{"formula": "NiBaTeO₆(0001) surface", "sg": "P312", "case": "on: anion", "xc": "r2SCAN+U", "adsorption energy E_ads of CH₃ on a surface anion [eV]": -0.48}